{"formula": "CdVO3", "sg": "Cmmm", "xc": "MACE-MPA-0 (machine-learned potential)", "remark": "without LO-TO splitting", "top zone-centre optical mode [cm-1]": 840}